Simulation summary

When a H interstitial defect neighboring a substitutional Be impurity at the Ga site in hexagonal GaN (charge 0, C3v symmetry, local vibrational mode: the 3rd highest of 5, in a phonon gap) is calculated with r2SCAN meta-GGA, the angle of the motion from the c axis (for the defect's Be) is 1 degrees.
When a H interstitial defect neighboring a substitutional As impurity at the Si site in alpha-quartz O2Si (space group P3221, trigonal) (charge 0, C1 symmetry, local vibrational mode: the 4th highest of 4, in a phonon gap) is calculated with r2SCAN meta-GGA (remark: may lie within the host's longitudinal optical band), the angle of the motion from the c axis (for the defect's H) is 73 degrees.